| Formula | Symmetry | Functional | Result |
|---|---|---|---|
| CaFeS2O8 | C2/m, no. 12 | r²SCAN+U | calculated direct band gap 3.29 eV |
| TlCdO(AsO4) | C2/c | r2SCAN | calculated direct band gap 1.46 eV; bandgap calculated with spin–orbit coupling (SOC) 1.25 eV |
| VCoNaSe3 | P2_1/m, no. 11 | HSE06 | calculated direct band gap 0.87 eV |
| Ag4CdGe2S7 | Cc | HSE06 | calculated direct band gap 1.91 eV; bandgap calculated with spin–orbit coupling (SOC) 1.84 eV |